We ran r²SCAN on RbCuZrTe3 (space group Cmcm) and found that its ΔE_f is -0.96 eV atom⁻¹.

We ran HSE on LiLa2FeO6 (space group R-3) and found that its largest local moment is 2.61 Bohr magnetons, its saturation magnetization is 0.00 T and its energy of the lowest non-ferromagnetic order relative to the ferromagnetic state is -9 meV per magnetic atom.

When tetragonal Mn3O4 (space group I41/amd) is calculated with r²SCAN, the calculated VBM–CBM gap is 0.09 eV.

When tetragonal Ni2PuGe2 (space group I4/mmm) is calculated with r²SCAN, the largest local moment is 4.94 Bohr magnetons, the saturation magnetization is 0.00 T, the magnitude of the spin polarisation P at the Fermi energy is 0.0 % and the energy of the lowest non-ferromagnetic order relative to the ferromagnetic state is -13 meV per magnetic atom.

When triclinic Cr2NaCl6 (space group P1) is calculated with r2SCAN+U, the average volume per atom is 22.5 Å3/atom.

When monoclinic PdCs2Cl4 (space group C2/m) is calculated with HSEsol, the calculated smallest direct gap is 3.44 eV, the ρ is 3.50 g/cm3 and the energy relative to the most stable decomposition products is 26 meV per atom. In experiments on PdCs2Cl4 (tetragonal, P4/mmm), the density is 3.39 g/cm³.

We ran r²SCAN on orthorhombic VKO2F (space group Pmm2) and found that its ΔE_f is -2.69 eV atom⁻¹.

When monoclinic PdAg2Br6 (space group C2/m) is calculated with HSEsol, the calculated smallest direct gap is 0.74 eV and the ρ is 5.17 g/cm3.

We ran r2SCAN+rVV10 on triclinic Li2Si5B50O18 (space group P1) and found that its bulk elastic modulus is 121 GPa.

When orthorhombic ordered ScIn0.5Ga0.5 (space group Cmcm) is calculated with r²SCAN, the ΔE_f is -0.52 eV atom⁻¹.

We ran r²SCAN on orthorhombic TlCuC2N2 (space group Immm) and found that its calculated VBM–CBM gap is 0.80 eV.

We ran r²SCAN on trigonal Ru2RaO6 (space group P-31m) and found that its ΔE_f is -1.64 eV atom⁻¹.

We ran r2SCAN+rVV10 on triclinic SnNaC6 (space group P-1) and found that its ρ is 3.21 g/cm3, its cohesive energy per atom is 6.40 eV atom⁻¹ and its DOS(E_F) is 0.086 per eV per atom.

We ran r2SCAN+rVV10 on monoclinic ClO2BF4 (space group Cc) and found that its ΔE_f is -1.72 eV atom⁻¹.

When triclinic Ga2BaSiSe6 (space group P1) is calculated with r2SCAN+rVV10, the net magnetization is 0.00 μ_B/atom.

When tetragonal AgCsF2 (space group I4/mcm) is calculated with r2SCAN+rVV10, the ΔE_f is -2.03 eV atom⁻¹.